TbPd₂Si (Pnma); r2SCAN; average Tb Bader charge: 1.65 e; average Pd Bader charge: -0.85 e; average Si Bader charge: 0.05 e
Ta4W5 (P-3m1); r2SCAN; number of 5d electrons per tantalum atom in filled states: 4.0; mean energy of the filled tantalum 5d states measured from the Fermi level: -2.18 eV; number of 5d electrons per tungsten atom in filled states: 5.0; mean energy of the filled tungsten 5d states measured from the Fermi level: -2.17 eV
SrPt₅Ge₂ (Immm); r2SCAN; g(EF): 0.31 per eV per atom
(CH₃NH₃)₂NaRuBr₆ (C2/m); HSE06; theoretical lowest direct bandgap: 2.02 eV